Relaxed structures from a DFT study of these cases:
- MoCl5 adsorbed on a full inhibitor layer of octylphosphonic acid (bound by OctPO3H2 → PC8H18O3* + ½ H2; 5.0 per nm²) on bare TiN(100)
- the reaction MoCl5 → MoCl4* + Cl* at a full inhibitor layer of octylphosphonic acid (bound by OctPO3H2 → PC8H18O3* + ½ H2; 5.0 per nm²) on bare TiN(100)
- the reaction [C8H17O3P]H* + MoCl5 → [C8H17O3P]MoCl4* + HCl at a full inhibitor layer of octylphosphonic acid (bound by OctPO3H2 → PC8H18O3* + ½ H2; 5.0 per nm²) on bare TiN(100)
- MoCl5 adsorbed on a full inhibitor layer of octylphosphonic acid (bound by OctPO3H2 → PC8H18O3* + ½ H2; 5.0 per nm²), less one molecule per cell, on bare TiN(100)
- the reaction MoCl5 → MoCl4* + Cl* at a full inhibitor layer of octylphosphonic acid (bound by OctPO3H2 → PC8H18O3* + ½ H2; 5.0 per nm²), less one molecule per cell, on bare TiN(100)
- the reaction [C8H17O3P]H* + MoCl5 → [C8H17O3P]MoCl4* + HCl at a full inhibitor layer of octylphosphonic acid (bound by OctPO3H2 → PC8H18O3* + ½ H2; 5.0 per nm²), less one molecule per cell, on bare TiN(100)

They can include metastable forms and reference structures, such as a clean host or a free molecule. Learned potentials proposed many of the starting structures, and made any amorphous part.

A slab (C72Cl5H162MoN80O27P9Ti80, net moment 1.5 μB), relaxed in r2SCAN+rVV10 with the first 80 atoms held:
436
Lattice="13.3585 0 0 0 13.3585 0 0 0 35" pbc="T T F"
N 0 0 6
N 6.679 0 6
Ti 4.676 0.668 6
Ti 11.355 0.668 6
N 2.672 1.336 6
N 9.351 1.336 6
Ti 0.668 2.004 6
Ti 7.347 2.004 6
N 5.343 2.672 6
N 12.023 2.672 6
Ti 3.34 3.34 6
Ti 10.019 3.34 6
N 1.336 4.008 6
N 8.015 4.008 6
Ti 6.011 4.676 6
Ti 12.691 4.676 6
N 4.008 5.343 6
N 10.687 5.343 6
Ti 2.004 6.011 6
Ti 8.683 6.011 6
N 0 6.679 6
N 6.679 6.679 6
Ti 4.676 7.347 6
Ti 11.355 7.347 6
N 2.672 8.015 6
N 9.351 8.015 6
Ti 0.668 8.683 6
Ti 7.347 8.683 6
N 5.343 9.351 6
N 12.023 9.351 6
Ti 3.34 10.019 6
Ti 10.019 10.019 6
N 1.336 10.687 6
N 8.015 10.687 6
Ti 6.011 11.355 6
Ti 12.691 11.355 6
N 4.008 12.023 6
N 10.687 12.023 6
Ti 2.004 12.691 6
Ti 8.683 12.691 6
Ti 0 0 8.112
Ti 6.679 0 8.112
N 4.676 0.668 8.112
N 11.355 0.668 8.112
Ti 2.672 1.336 8.112
Ti 9.351 1.336 8.112
N 0.668 2.004 8.112
N 7.347 2.004 8.112
Ti 5.343 2.672 8.112
Ti 12.023 2.672 8.112
N 3.34 3.34 8.112
N 10.019 3.34 8.112
Ti 1.336 4.008 8.112
Ti 8.015 4.008 8.112
N 6.011 4.676 8.112
N 12.691 4.676 8.112
Ti 4.008 5.343 8.112
Ti 10.687 5.343 8.112
N 2.004 6.011 8.112
N 8.683 6.011 8.112
Ti 0 6.679 8.112
Ti 6.679 6.679 8.112
N 4.676 7.347 8.112
N 11.355 7.347 8.112
Ti 2.672 8.015 8.112
Ti 9.351 8.015 8.112
N 0.668 8.683 8.112
N 7.347 8.683 8.112
Ti 5.343 9.351 8.112
Ti 12.023 9.351 8.112
N 3.34 10.019 8.112
N 10.019 10.019 8.112
Ti 1.336 10.687 8.112
Ti 8.015 10.687 8.112
N 6.011 11.355 8.112
N 12.691 11.355 8.112
Ti 4.008 12.023 8.112
Ti 10.687 12.023 8.112
N 2.004 12.691 8.112
N 8.683 12.691 8.112
Ti 4.677 0.676 10.234
Ti 11.353 0.658 10.228
Ti 0.663 2.006 10.23
Ti 7.353 2.004 10.223
Ti 3.339 3.337 10.222
Ti 10.02 3.338 10.224
N 8.014 4.004 10.246
Ti 6 4.659 10.219
Ti 12.684 4.671 10.224
Ti 1.993 6.014 10.228
Ti 8.699 5.985 10.211
N 6.68 6.68 10.234
Ti 11.376 7.345 10.224
Ti 4.655 7.353 10.213
N 9.351 8.014 10.233
Ti 0.677 8.683 10.226
Ti 7.333 8.712 10.213
Ti 3.346 10.024 10.23
Ti 10.029 10.035 10.217
Ti 6.011 11.352 10.222
Ti 12.688 11.358 10.236
Ti 2.005 12.687 10.225
Ti 8.677 12.685 10.236
N 0 0 10.261
N 6.678 0 10.262
N 2.669 1.335 10.258
N 9.351 1.331 10.262
N 5.344 2.669 10.26
N 12.02 2.667 10.261
N 1.334 4.008 10.259
N 4.002 5.345 10.251
N 10.691 5.343 10.252
N 0.001 6.678 10.26
N 2.668 8.018 10.259
N 5.34 9.351 10.258
N 12.027 9.351 10.251
N 1.336 10.687 10.261
N 8.017 10.69 10.255
N 4.01 12.027 10.262
N 10.684 12.024 10.264
Ti 6.684 6.681 12.21
Ti 9.349 8.01 12.209
N 11.362 0.646 12.289
N 4.669 0.695 12.31
N 0.655 2.022 12.302
N 7.356 1.99 12.286
N 3.349 3.33 12.285
N 10.01 3.353 12.294
Ti 8.033 4.027 12.35
N 6.008 4.709 12.291
N 12.694 4.659 12.29
Ti 3.995 5.35 12.347
N 1.991 6.031 12.301
N 8.676 6.026 12.331
N 4.694 7.328 12.279
N 11.339 7.364 12.307
N 0.677 8.668 12.294
N 7.354 8.664 12.335
Ti 12.03 9.35 12.346
N 3.335 10.04 12.304
N 10.027 9.991 12.286
N 6.023 11.336 12.282
N 12.68 11.365 12.32
N 2.015 12.677 12.286
N 8.672 12.697 12.322
Ti 6.684 0.007 12.376
Ti 2.674 1.344 12.364
Ti 9.345 1.327 12.393
Ti 5.35 2.686 12.39
Ti 12.016 2.676 12.374
Ti 1.325 4.005 12.385
Ti 10.673 5.348 12.383
Ti 13.348 6.679 12.373
Ti 2.67 8.014 12.394
Ti 5.364 9.345 12.403
Ti 1.335 10.692 12.37
Ti 8.006 10.661 12.388
Ti 4.007 12.018 12.393
Ti 10.673 12.008 12.383
Ti 13.349 13.352 12.39
O 2.912 8.091 14.35
O 0.213 0.076 14.357
O 2.462 1.256 14.425
O 9.556 1.383 14.354
O 11.811 2.553 14.435
O 5.576 2.878 14.355
O 7.905 3.948 14.388
O 1.529 4.089 14.352
O 3.768 5.274 14.417
O 10.841 5.393 14.353
O 5.203 9.224 14.381
O 12.252 9.396 14.395
O 1.143 10.599 14.445
O 8.207 10.647 14.366
O 4.222 12.13 14.357
O 6.496 13.272 14.433
O 13.107 6.568 14.457
O 10.462 11.833 14.475
H 5.09 5.197 15.112
P 1.225 0.807 15.23
H 3.792 1.101 15.235
P 10.577 2.088 15.239
P 6.601 3.675 15.154
P 2.539 4.814 15.229
P 11.814 6.183 15.213
H 11.48 8.286 15.164
P 3.981 8.792 15.189
P 5.232 12.874 15.225
H 13.15 2.392 15.284
H 9.227 3.742 15.307
H 1.073 6.365 15.319
P 13.282 10.15 15.257
H 2.571 10.392 15.303
P 9.204 11.385 15.25
H 11.784 11.677 15.326
H 7.821 13.027 15.296
O 6.003 5.074 15.539
O 11.1 7.508 15.676
O 4.542 0.785 15.823
O 0.516 2.042 15.881
O 9.879 3.308 15.925
O 1.823 6.035 15.897
O 3.285 10.019 15.883
O 12.537 11.357 15.913
O 8.51 12.625 15.903
H 5.148 7.004 16.144
H 11.79 0.357 16.291
H 3.768 3.084 16.251
H 1.149 8.422 16.266
H 10.295 9.58 16.32
H 2.447 12.463 16.316
H 7.638 2 16.409
H 12.843 4.438 16.36
H 6.372 11.168 16.385
C 11.038 1.071 16.634
C 3.054 3.825 16.622
C 4.516 7.792 16.553
C 0.416 9.14 16.644
C 1.693 13.181 16.647
C 6.95 2.812 16.673
C 12.177 5.243 16.693
C 9.59 10.342 16.653
C 5.65 11.933 16.68
H 10.133 0.501 16.858
H 2.153 3.281 16.917
H 12.884 8.572 16.925
H 8.653 9.81 16.859
H 4.728 11.406 16.936
H 0.79 12.612 16.884
H 6.01 2.333 16.96
H 11.233 4.762 16.959
H 3.62 7.318 16.961
H 6.171 9.008 17.228
H 8.377 4.219 17.518
H 4.541 5.103 17.55
H 0.315 6.501 17.634
C 5.277 8.536 17.649
H 1.784 10.526 17.598
H 7.036 13.31 17.632
H 3.06 1.16 17.667
H 12.406 2.39 17.679
H 10.971 11.64 17.696
C 7.504 3.642 17.831
C 3.62 4.584 17.826
C 2.16 0.585 17.89
C 11.509 1.807 17.891
C 12.768 5.959 17.909
C 0.959 9.871 17.875
C 10.097 11.026 17.923
C 6.136 12.745 17.883
H 2.904 5.351 18.143
H 4.654 9.34 18.054
H 5.369 0.117 18.163
H 1.387 1.3 18.191
H 10.739 2.515 18.212
H 6.748 4.364 18.153
H 12.049 6.696 18.286
H 0.173 10.504 18.301
H 9.328 11.701 18.311
H 6.307 6.79 18.366
H 2.129 8.157 18.444
H 8.561 1.949 18.623
H 0.42 4.191 18.602
H 11.202 9.294 18.559
H 12.513 0.067 18.67
H 4.566 2.838 18.665
H 7.114 11.037 18.745
H 3.175 12.237 18.721
C 5.668 7.586 18.77
C 1.446 8.875 18.921
C 11.802 0.828 19.022
C 7.879 2.729 18.99
C 3.896 3.645 18.994
C 13.111 4.962 19.015
C 10.482 10.004 18.99
C 2.448 12.993 19.047
H 4.763 7.089 19.141
C 6.43 11.834 19.066
H 10.885 0.284 19.281
H 6.981 2.198 19.331
H 2.962 3.154 19.291
H 12.202 4.435 19.329
H 0.597 8.286 19.283
H 9.604 9.408 19.271
H 1.535 12.441 19.301
H 5.507 11.326 19.372
H 7.308 8.719 19.588
H 3.033 10.071 19.747
H 9.462 3.909 19.857
H 5.453 4.817 19.909
H 1.356 6.077 19.916
C 6.369 8.267 19.934
H 11.944 11.269 19.921
H 3.917 0.853 20.038
H 13.297 2.018 20.007
H 7.962 13.057 19.95
C 2.151 9.524 20.103
C 8.522 3.436 20.174
C 4.508 4.343 20.2
C 0.421 5.597 20.229
C 11.093 10.647 20.227
C 2.981 0.337 20.288
C 12.362 1.504 20.264
H 5.749 9.097 20.294
C 7.035 12.555 20.26
H 7.872 4.25 20.516
H 3.848 5.16 20.52
H 2.277 1.122 20.595
H 11.671 2.291 20.594
H 13.142 6.401 20.62
H 1.491 10.276 20.552
H 6.358 13.354 20.594
H 7.262 6.479 20.729
H 3.199 7.746 20.728
H 10.368 11.337 20.679
H 12.233 8.915 20.799
H 9.402 1.642 20.968
H 5.378 2.564 21.04
H 1.315 3.776 20.956
C 6.647 7.316 21.087
H 7.947 10.781 21.055
H 3.884 11.936 21.134
H 13.286 13.099 21.076
C 2.562 8.522 21.174
C 8.784 2.478 21.328
C 11.563 9.646 21.273
C 12.612 0.539 21.414
C 4.753 3.405 21.373
C 0.713 4.607 21.352
H 5.699 6.873 21.415
C 7.332 11.615 21.42
H 1.667 8.003 21.535
C 3.223 12.751 21.457
H 7.831 2.027 21.634
H 11.67 0.041 21.681
H 3.801 2.963 21.688
H 13.132 4.16 21.697
H 10.707 9.071 21.651
H 2.276 12.273 21.738
H 6.394 11.162 21.768
H 8.302 8.376 21.968
H 4.234 9.588 22.025
H 13.146 10.873 22.053
H 2.401 5.638 22.206
H 8.967 12.749 22.235
H 10.427 3.517 22.272
H 6.394 4.48 22.261
C 7.33 7.97 22.278
H 4.79 0.521 22.402
H 0.803 1.67 22.387
C 3.282 9.152 22.358
C 12.289 10.304 22.439
C 9.448 3.101 22.547
C 1.438 5.229 22.538
C 13.203 1.204 22.648
C 5.42 4.079 22.564
H 6.736 8.831 22.609
C 8.04 12.28 22.59
C 3.829 0.069 22.678
H 2.685 9.99 22.736
H 8.851 3.951 22.898
H 4.821 4.946 22.87
H 0.858 6.083 22.909
H 11.628 11.044 22.909
H 3.186 0.901 22.994
H 12.551 2.026 22.97
H 0.017 8.541 23.009
H 7.42 13.1 22.977
H 8.102 6.145 23.099
H 4.12 7.322 23.113
H 10.192 1.238 23.305
H 2.229 3.386 23.315
H 8.955 10.475 23.311
H 6.178 2.27 23.435
C 7.527 7.013 23.445
C 3.537 8.17 23.493
C 12.764 9.314 23.491
H 4.639 11.622 23.512
H 0.666 12.757 23.466
C 9.618 2.095 23.679
C 1.669 4.255 23.686
C 8.366 11.308 23.717
C 0.051 0.239 23.807
C 5.604 3.148 23.756
H 6.549 6.625 23.754
H 2.579 7.753 23.821
C 4.039 12.476 23.849
H 8.632 1.697 23.947
H 11.899 8.795 23.913
H 0.704 3.872 24.033
H 4.625 2.769 24.069
H 7.434 10.862 24.085
H 12.442 13.163 24.087
H 1.084 10.476 24.236
H 3.07 12.062 24.152
H 9.219 8.023 24.353
H 5.219 9.211 24.391
Cl 11.701 6.024 24.496
H 10.065 12.38 24.533
H 3.392 5.251 24.557
C 8.231 7.648 24.631
C 0.194 9.966 24.618
H 11.291 3.052 24.678
H 7.293 4.172 24.659
C 4.252 8.793 24.683
H 5.699 0.16 24.78
H 1.669 1.307 24.78
C 10.297 2.665 24.911
C 6.301 3.807 24.937
C 2.41 4.878 24.859
C 9.12 11.947 24.874
C 0.691 0.886 25.027
H 7.659 8.489 25.031
C 4.713 13.129 25.047
H 3.658 9.602 25.116
H 12.943 10.706 25.142
H 9.724 3.494 25.335
H 5.728 4.662 25.305
H 1.848 5.719 25.273
H 8.538 12.751 25.33
H 4.12 0.606 25.428
H 0.075 1.7 25.415
H 8.378 6.934 25.444
H 0.516 9.231 25.357
H 4.432 8.057 25.469
H 9.352 11.214 25.648
H 10.412 1.911 25.692
H 2.551 4.16 25.669
H 0.833 0.162 25.832
H 6.424 3.109 25.767
H 4.847 12.418 25.864
Cl 11.026 8.442 26.608
Mo 11.937 6.28 26.738
Cl 12.889 4.139 26.871
Cl 0.475 7.154 27.578
Cl 10.228 5.621 28.029

A slab (C72Cl5H162MoN80O27P9Ti80, net moment 1.6 μB), relaxed in r2SCAN+rVV10 with the first 80 atoms held:
436
Lattice="13.3585 0 0 0 13.3585 0 0 0 35" pbc="T T F"
N 0 0 6
N 6.679 0 6
Ti 4.676 0.668 6
Ti 11.355 0.668 6
N 2.672 1.336 6
N 9.351 1.336 6
Ti 0.668 2.004 6
Ti 7.347 2.004 6
N 5.343 2.672 6
N 12.023 2.672 6
Ti 3.34 3.34 6
Ti 10.019 3.34 6
N 1.336 4.008 6
N 8.015 4.008 6
Ti 6.011 4.676 6
Ti 12.691 4.676 6
N 4.008 5.343 6
N 10.687 5.343 6
Ti 2.004 6.011 6
Ti 8.683 6.011 6
N 0 6.679 6
N 6.679 6.679 6
Ti 4.676 7.347 6
Ti 11.355 7.347 6
N 2.672 8.015 6
N 9.351 8.015 6
Ti 0.668 8.683 6
Ti 7.347 8.683 6
N 5.343 9.351 6
N 12.023 9.351 6
Ti 3.34 10.019 6
Ti 10.019 10.019 6
N 1.336 10.687 6
N 8.015 10.687 6
Ti 6.011 11.355 6
Ti 12.691 11.355 6
N 4.008 12.023 6
N 10.687 12.023 6
Ti 2.004 12.691 6
Ti 8.683 12.691 6
Ti 0 0 8.112
Ti 6.679 0 8.112
N 4.676 0.668 8.112
N 11.355 0.668 8.112
Ti 2.672 1.336 8.112
Ti 9.351 1.336 8.112
N 0.668 2.004 8.112
N 7.347 2.004 8.112
Ti 5.343 2.672 8.112
Ti 12.023 2.672 8.112
N 3.34 3.34 8.112
N 10.019 3.34 8.112
Ti 1.336 4.008 8.112
Ti 8.015 4.008 8.112
N 6.011 4.676 8.112
N 12.691 4.676 8.112
Ti 4.008 5.343 8.112
Ti 10.687 5.343 8.112
N 2.004 6.011 8.112
N 8.683 6.011 8.112
Ti 0 6.679 8.112
Ti 6.679 6.679 8.112
N 4.676 7.347 8.112
N 11.355 7.347 8.112
Ti 2.672 8.015 8.112
Ti 9.351 8.015 8.112
N 0.668 8.683 8.112
N 7.347 8.683 8.112
Ti 5.343 9.351 8.112
Ti 12.023 9.351 8.112
N 3.34 10.019 8.112
N 10.019 10.019 8.112
Ti 1.336 10.687 8.112
Ti 8.015 10.687 8.112
N 6.011 11.355 8.112
N 12.691 11.355 8.112
Ti 4.008 12.023 8.112
Ti 10.687 12.023 8.112
N 2.004 12.691 8.112
N 8.683 12.691 8.112
Ti 4.676 0.676 10.233
Ti 11.353 0.658 10.23
Ti 0.663 2.005 10.23
Ti 7.352 2.004 10.224
Ti 3.338 3.338 10.223
Ti 10.02 3.337 10.225
N 8.014 4.004 10.249
Ti 6.001 4.658 10.22
Ti 12.685 4.673 10.226
Ti 1.994 6.012 10.229
Ti 8.699 5.986 10.212
N 6.68 6.679 10.234
Ti 11.376 7.344 10.224
Ti 4.655 7.352 10.214
N 9.352 8.015 10.233
Ti 0.676 8.684 10.227
Ti 7.335 8.712 10.214
Ti 3.345 10.025 10.229
Ti 10.028 10.037 10.219
Ti 6.011 11.355 10.221
Ti 12.689 11.358 10.235
Ti 2.004 12.689 10.226
Ti 8.678 12.684 10.236
N 0 0 10.262
N 6.678 0.001 10.263
N 2.669 1.336 10.259
N 9.351 1.331 10.262
N 5.344 2.668 10.259
N 12.02 2.668 10.262
N 1.333 4.008 10.26
N 4.003 5.344 10.253
N 10.691 5.342 10.253
N 0.002 6.678 10.261
N 2.668 8.018 10.258
N 5.34 9.352 10.255
N 12.027 9.352 10.251
N 1.336 10.688 10.262
N 8.017 10.69 10.256
N 4.009 12.027 10.261
N 10.685 12.025 10.266
Ti 6.685 6.681 12.208
Ti 9.349 8.01 12.21
N 11.362 0.647 12.29
N 4.668 0.693 12.309
N 0.655 2.022 12.304
N 7.356 1.989 12.285
N 3.349 3.329 12.286
N 10.009 3.353 12.295
N 6.008 4.707 12.295
N 12.694 4.66 12.292
N 1.993 6.03 12.304
N 8.676 6.026 12.333
N 4.696 7.328 12.278
N 11.34 7.364 12.307
N 0.678 8.669 12.295
N 7.354 8.665 12.335
Ti 12.031 9.352 12.348
N 3.334 10.04 12.298
N 10.028 9.991 12.288
N 6.023 11.338 12.28
N 12.681 11.366 12.321
N 2.014 12.678 12.287
N 8.672 12.696 12.323
Ti 6.682 0.003 12.379
Ti 2.671 1.344 12.367
Ti 9.345 1.327 12.394
Ti 5.348 2.682 12.389
Ti 12.016 2.676 12.376
Ti 1.326 4.007 12.389
Ti 8.029 4.024 12.356
Ti 3.998 5.348 12.353
Ti 10.673 5.346 12.384
Ti 13.347 6.678 12.376
Ti 2.671 8.013 12.39
Ti 5.365 9.35 12.394
Ti 1.337 10.692 12.374
Ti 8.008 10.662 12.391
Ti 4.005 12.019 12.391
Ti 10.673 12.008 12.388
Ti 13.349 13.351 12.393
O 2.922 8.092 14.345
O 0.21 0.079 14.361
O 2.459 1.258 14.429
O 9.554 1.384 14.357
O 11.809 2.554 14.434
O 5.579 2.845 14.353
O 7.898 3.932 14.39
O 1.534 4.09 14.358
O 3.78 5.261 14.423
O 10.839 5.394 14.353
O 5.199 9.259 14.359
O 12.258 9.401 14.395
O 1.152 10.602 14.45
O 8.208 10.649 14.369
O 4.211 12.124 14.357
O 6.486 13.268 14.436
O 13.106 6.568 14.459
O 10.463 11.836 14.482
H 5.092 5.142 15.14
P 1.22 0.814 15.235
H 3.788 1.095 15.247
P 10.575 2.092 15.241
P 6.606 3.626 15.166
P 2.544 4.815 15.235
P 11.809 6.189 15.214
H 11.484 8.294 15.158
P 4 8.783 15.179
P 5.223 12.864 15.228
H 13.148 2.402 15.284
H 9.228 3.749 15.308
H 1.08 6.369 15.316
P 13.292 10.146 15.26
H 2.6 10.38 15.348
P 9.207 11.382 15.257
H 11.798 11.676 15.347
H 7.823 13.022 15.312
O 5.993 5.005 15.588
O 11.094 7.516 15.664
O 4.53 0.768 15.837
O 0.513 2.051 15.882
O 9.881 3.315 15.924
O 1.836 6.047 15.891
O 3.303 9.981 15.921
O 12.546 11.346 15.931
O 8.509 12.618 15.918
H 5.223 6.99 15.954
H 1.169 8.412 16.219
H 11.794 0.369 16.303
H 3.756 3.084 16.283
H 10.321 9.585 16.297
H 2.445 12.48 16.335
H 7.667 1.934 16.383
H 12.812 4.437 16.372
H 6.393 11.171 16.356
C 4.636 7.751 16.468
C 11.034 1.078 16.639
C 3.05 3.838 16.642
C 0.443 9.121 16.626
C 9.604 10.328 16.648
C 6.966 2.729 16.663
C 12.163 5.258 16.7
C 5.648 11.907 16.668
C 1.682 13.193 16.657
H 8.679 9.774 16.849
H 10.131 0.501 16.857
H 6.028 2.231 16.926
H 2.143 3.307 16.945
H 12.92 8.545 16.918
H 4.74 11.348 16.904
H 0.781 12.618 16.887
H 11.212 4.797 16.977
H 3.802 7.247 16.958
H 6.212 9.147 16.951
H 4.552 5.11 17.546
C 5.537 8.466 17.476
H 8.375 4.111 17.583
H 0.338 6.485 17.619
H 7.047 6.945 17.581
H 1.756 10.582 17.556
H 3.028 1.185 17.69
H 12.384 2.41 17.691
H 10.922 11.691 17.7
H 7.001 13.275 17.677
C 3.626 4.61 17.835
C 2.132 0.6 17.906
C 11.488 1.823 17.897
C 7.491 3.528 17.857
C 12.776 5.975 17.904
C 1.02 9.837 17.852
C 10.113 10.994 17.929
C 6.107 12.689 17.899
H 2.919 5.389 18.142
H 5.326 0.037 18.199
H 1.349 1.306 18.203
H 10.71 2.528 18.207
H 6.73 4.245 18.178
H 2.382 8.216 18.212
H 4.929 9.078 18.152
H 12.081 6.737 18.274
C 6.362 7.462 18.267
H 11.426 9.371 18.419
H 0.219 10.371 18.376
H 9.309 11.581 18.386
H 8.542 1.822 18.635
H 0.362 4.176 18.614
H 12.508 0.104 18.703
H 4.567 2.874 18.699
H 5.699 6.688 18.672
H 7.122 10.977 18.693
H 3.171 12.269 18.733
C 1.682 8.834 18.79
C 10.637 9.953 18.915
C 11.774 0.852 19.037
C 7.833 2.58 19
C 3.898 3.686 19.017
C 13.094 4.983 19.023
C 6.409 11.732 19.044
H 7.701 8.95 19.074
C 2.424 13.006 19.059
H 0.924 8.147 19.178
H 9.847 9.233 19.16
H 10.862 0.291 19.279
H 6.93 2.025 19.288
H 2.962 3.202 19.321
H 5.498 11.178 19.311
H 1.52 12.43 19.299
H 12.168 4.503 19.363
H 8.98 6.956 19.426
C 7.138 8.076 19.421
H 3.204 10.141 19.574
H 5.466 4.85 19.938
H 1.409 6.032 19.872
H 11.898 11.366 19.928
H 13.215 2.089 20.046
H 9.341 3.787 19.963
C 2.419 9.475 19.955
H 7.884 12.96 20.013
H 3.843 0.908 20.069
H 7.599 6.088 20.061
C 8.09 7.069 20.06
C 8.414 3.26 20.23
C 4.508 4.395 20.221
C 0.453 5.613 20.211
H 6.427 8.453 20.164
C 11.2 10.561 20.192
C 2.93 0.349 20.312
C 12.293 1.545 20.288
C 6.972 12.408 20.282
H 3.767 7.841 20.39
H 3.857 5.224 20.526
H 12.721 9.077 20.479
H 1.724 10.117 20.512
H 2.194 1.098 20.637
H 11.572 2.307 20.609
H 7.72 4.032 20.582
H 13.223 6.46 20.59
H 6.262 13.162 20.65
H 10.393 11.04 20.764
C 3.02 8.457 20.915
H 9.349 1.483 21.011
H 1.285 3.781 20.985
H 7.978 10.653 21.018
H 5.353 2.613 21.077
C 11.929 9.554 21.074
H 3.929 11.981 21.116
H 13.285 13.185 21.112
H 2.231 7.766 21.229
C 12.562 0.586 21.44
C 8.679 2.281 21.364
C 4.726 3.456 21.401
C 0.708 4.641 21.356
H 11.249 8.747 21.376
C 7.29 11.421 21.397
C 8.487 7.388 21.498
C 3.221 12.748 21.459
H 7.738 1.781 21.629
H 9.024 8.344 21.551
H 11.641 0.037 21.682
H 3.763 3.019 21.693
H 13.111 4.234 21.708
H 6.373 10.887 21.68
H 2.303 12.209 21.727
H 9.195 6.627 21.846
H 4.596 9.567 21.893
H 13.155 11.051 22.008
H 6.546 6.683 22.077
H 2.432 5.619 22.202
C 3.642 9.092 22.155
H 6.354 4.508 22.346
C 12.551 10.185 22.311
H 8.817 12.601 22.345
H 4.697 0.623 22.419
H 0.661 1.803 22.449
H 10.244 3.374 22.373
C 7.28 7.415 22.438
H 6.781 8.389 22.386
H 0.848 8.831 22.444
C 1.444 5.271 22.531
H 2.991 9.902 22.504
C 9.273 2.918 22.611
C 5.367 4.112 22.617
C 7.893 12.078 22.628
C 3.79 0.072 22.695
C 13.09 1.272 22.692
H 8.631 3.746 22.942
H 4.767 4.978 22.924
H 0.9 6.167 22.856
H 12.381 2.046 23.014
H 4.485 7.284 22.97
H 11.759 10.579 22.963
H 7.209 12.857 22.993
H 3.078 0.827 23.058
C 0.066 9.224 23.104
C 3.847 8.111 23.302
H 10.063 1.085 23.398
H 2.174 3.445 23.398
H 12.822 8.365 23.413
H 8.873 10.32 23.397
H 4.813 11.697 23.443
H 6.112 2.292 23.474
H 0.692 12.893 23.503
H 2.879 7.666 23.555
C 9.443 1.92 23.749
C 1.609 4.331 23.718
C 13.348 0.307 23.841
C 5.516 3.156 23.794
Cl 11.521 5.837 23.833
C 8.192 11.102 23.758
C 4.117 12.457 23.82
C 7.638 7.105 23.883
H 8.465 1.484 23.989
H 0.623 3.971 24.03
H 8.166 6.149 23.953
H 7.265 10.587 24.041
H 1.291 10.75 24.031
H 4.529 2.759 24.058
H 3.206 11.915 24.101
H 12.419 13.137 24.085
H 8.298 7.865 24.303
H 5.433 9.18 24.333
C 0.697 9.879 24.322
H 6.749 7.041 24.513
C 4.444 8.762 24.541
H 3.302 5.339 24.634
H 9.748 12.258 24.729
H 5.64 0.288 24.808
H 11.049 2.943 24.782
H 7.161 4.159 24.795
H 1.49 1.486 24.875
C 2.304 4.984 24.904
H 1.353 9.19 24.858
H 3.808 9.576 24.896
C 10.062 2.527 24.995
C 6.158 3.791 25.019
H 13.287 10.215 25.022
C 8.795 11.782 24.978
C 0.539 0.989 25.087
C 4.709 13.127 25.051
H 1.731 5.841 25.267
Cl 10.678 8.644 25.263
H 9.45 3.343 25.387
H 5.569 4.64 25.375
H 4.553 8.045 25.357
H 8.128 12.56 25.361
H 4.019 0.507 25.467
H 13.208 1.751 25.459
H 2.406 4.288 25.739
H 10.177 1.789 25.791
H 6.242 3.076 25.839
H 8.983 11.07 25.781
H 4.93 12.398 25.833
H 0.709 0.27 25.891
Mo 11.488 6.544 25.993
Cl 12.422 4.51 26.677
Cl 13.214 7.614 26.967
Cl 9.583 6.138 27.094
